Formula; System; Theory; Remark; ⟨ICOHP⟩ of intact Ge–Ge back bonds prior to surface modification (lifted surface Ge bearing 1 added Cl) [eV]; Average ICOHP of the intact back bonds to Ge after modification, for a lifted surface Ge atom bonded to 1 added Cl [eV]
Ge(111)-Cl surface with 1.6 nm⁻² of additional adsorbed Cl on top of one Cl per top Ge atom; surface unit cell of 1.25 nm²; r²SCAN+rVV10; "a rebuilt layer, which a real surface needn't reach; from a provisional projection"; -5.28; -4.78